DFT results

According to HSE12s, Co2BC3 in Fmmm, No. 69 (remark: doubtful: it relaxed to a cell whose proportions differ from the given one's by over 8%) has a calculated bandgap of 0.0 eV. According to Stillinger-Weber (force field), Zn8SeTe7 in Pmm2, No. 25 has a Voigt–Reuss–Hill shear modulus of 22.65 GPa, an E_Hill of 60.05 GPa, a Poisson's ratio (Hill) of 0.326, a longitudinal acoustic velocity (polycrystalline average) of 3.950 km s⁻¹, a S-wave velocity of the polycrystalline material of 2.008 km s⁻¹ and a θ_D from elastic constants of 221.6 K. According to r2SCAN+rVV10, Co3RuNi4Si4 in P-1 has a calculated bandgap of 0.0 eV. At the SevenNet-l3i5+D3(BJ) (machine-learned potential) level, CIN in Pmmn, No. 59 (remark: doubtful: it relaxed to a cell whose proportions differ from the given one's by over 8%) shows a softest optical mode frequency at q = 0 (negative if unstable) of 33.89 cm-1. At the DFT-r2SCAN level, NaAlAs in C2/m, No. 12 shows a cell volume per atom of 22 Å^3/atom. At the r2SCAN+D3(BJ) level, C8O4Te2 in Pnnm, No. 58 (+3% biaxial strain parallel to (001)) shows a calculated direct band gap of 1.004 eV. According to HSE06+D3, TiCl2 in Fmm2, No. 42 has a cell volume per atom of 19 Å^3/atom. According to PET-OMAD-S (machine-learned potential), In2HfC in P63/mmc, No. 194 (remark: doubtful: it relaxed to a cell whose proportions differ from the given one's by over 8%) has a cell volume per atom of 18 Å^3/atom. At the DFT-PBEsol level, MnF2 in I4/mmm, No. 139 shows a maximum local spin moment of 4.452 μ_B. Experiment gives MnF2 (rutile, P42/mnm) an ordered moment of 5 μB (for Mn). At the DFT-HSE06 level, Na4CuCl5 in R3m, No. 160 shows a cell volume per atom of 28 Å^3/atom. At the DFT-PBEsol level, Fe7Co2Al3 in C2/m, No. 12 shows a cell volume per atom of 11 Å^3/atom. According to DFT-HSE06, chalcopyrite AgGaTe2 (under an applied pressure of 0.5 GPa) has a (V − V_0)/V_0 of -1.091 %. At the r2SCAN+D3(BJ) level, Sc2GeCl2 in R-3m, No. 166 (in the Y2GeCl2 lattice) shows a calculated direct band gap of 1.244 eV. According to HISS+SOC, ScTa2Sn4 in I4/mmm has an electronic density of states near the Fermi level (within about 0.2 eV) of 0.601 states/eV per atom. According to AK13, wurtzite-stannite Cu2HgGeS4 in Pmn21, No. 31 (under an applied pressure of 8 GPa) has a calculated bandgap of 1.1 eV. In the lab, Cu2HgGeS4 (high-temperature orthorhombic, Pmn21) at ambient pressure shows a band gap of 1.6 eV. At the rVV10 level, C16H11BrO in P21/c, No. 14 (under an applied pressure of 0.5 GPa) (remark: doubtful) shows a conduction-band effective mass of 6.80 m_0.